First-principles data

formula & case & method & remark & length of the new Si-F bond in the product [Å] \\
\hline
amorphous SiO$_{2}$ surface with 1.4 free OH/nm² & etch step (*O)3Si(OH) + HF(g) + NH3(g) → (*O)3SiF + H2O(g) + NH3(g) (HF replacing OH, with NH3 as the proton's relay), Si center with Si-O distances of 1.62, 1.63, 1.65 and 1.66 Å before reaction, 1.62 Å bond cleaved, 1.45 nm² simulation cell & r²SCAN+rVV10 & one patch of a glass that a learned potential made; one site of one small amorphous model; the surface is metastable, as it has a lower form & 1.58 \\